Calculated properties

cyclo[C(CH2)CHCHCHCH] adsorbed on Ru(0001); optB88-vdW//rev-vdW-DF2 (remark: the same calculation in rev-vdW-DF2 missed its lab check on binding energies); adsorption free energy in the harmonic approximation at 200 °C and 10 Pa: -2.23 eV; adsorption free energy in the harmonic approximation at 300 °C and 10 Pa: -1.94 eV; adsorption free energy in the harmonic approximation at 400 °C and 10 Pa: -1.66 eV
Al(CH3)2F on Mo(110); r2SCAN+rVV10//rev-vdW-DF2 (remark: the same calculation in rev-vdW-DF2 missed its lab check on binding energies; a pose with a barely broken bond is lower; some starts fell apart, so it may be short-lived); adsorption free energy in the harmonic approximation at 200 °C and 10 Pa: -0.70 eV; adsorption free energy in the harmonic approximation at 300 °C and 10 Pa: -0.42 eV; adsorption free energy in the harmonic approximation at 400 °C and 10 Pa: -0.15 eV
SiF4 adsorbed on Si-terminated tetragonal MoSi2(112); optB88-vdW//rev-vdW-DF2 (remark: the same calculation in rev-vdW-DF2 missed its lab check on binding energies); adsorption free energy in the harmonic approximation at 200 °C and 10 Pa: 0.78 eV; adsorption free energy in the harmonic approximation at 300 °C and 10 Pa: 0.99 eV; adsorption free energy in the harmonic approximation at 400 °C and 10 Pa: 1.20 eV
CH2CHI on Rh(111); rev-vdW-DF2 (remark: this method missed its lab check on binding energies; some starts fell apart, so it may be short-lived); adsorption free energy in the harmonic approximation at 200 °C and 10 Pa: -0.82 eV; adsorption free energy in the harmonic approximation at 300 °C and 10 Pa: -0.56 eV; adsorption free energy in the harmonic approximation at 400 °C and 10 Pa: -0.30 eV
SiH3Cl on (131)-oriented C54 TiSi2 with a mixed Si/Ti terminating layer (crystal axes chosen so that a < b < c); RPBE//rev-vdW-DF2 (remark: the same calculation in rev-vdW-DF2 missed its lab check on binding energies; some starts fell apart, so it may be short-lived); adsorption free energy in the harmonic approximation at 200 °C and 10 Pa: 0.50 eV; adsorption free energy in the harmonic approximation at 300 °C and 10 Pa: 0.74 eV; adsorption free energy in the harmonic approximation at 400 °C and 10 Pa: 0.99 eV